First-principles data

When IrP3O9 in Cc is calculated with r²SCAN, the formation energy from the elements is -1.93 eV/atom.

When NaScPaSe4 in Imma is calculated with r2SCAN+rVV10, the formation energy from the elements is -1.68 eV/atom.